DFT (PBEsol) gives Ni3MgO4 (R-3m, no. 166) (+2.4% biaxial strain in the (11-20) plane) a highest spin magnetic moment among all atomic sites of 1.267 μ_B, an elastic strain energy of 10.03 meV per atom and a ⟨σ∥⟩ (tension positive) of 7.684 GPa.